First-principles data

We ran rev-vdW-DF2 on the reaction Ru(EtCp)(dmpd)* → Ru(EtCp)* + dmpd* on Ru(0001) (dmpd: 2,4-dimethylpentadienyl) (remark: this method missed its lab check; an adsorbed state has a lower form, perhaps behind a barrier; only an estimate, as no saddle converged) and found that its activation barrier relative to the adsorbed reactant is 0.77 eV.
When an O atom (bonded to 2 In and 1 Ga; 2.90 Å from the defect) at an O vacancy (charge +2; the missing O was bonded to 3 In and 1 Ga; nearest metals In at 2.2 Å, In at 2.4 Å, Ga at 2.6 Å, In at 2.8 Å and In at 3.8 Å) in In-Ga-Zn oxide (amorphous, 4:1:1 metal atomic ratio) is calculated with r2SCAN meta-GGA (remark: not checked against measurements; a learned potential made the glass; without the cell's charged background, about 0.2 eV higher per unit of positive charge; with the core hole its sign may differ), the O 1s BE shift (initial state only) vs. mean O BE of the defect-free film is -0.12 eV and the O 1s binding energy shift without final-state effects, relative to the same atom in the absence of the defect is -0.07 eV.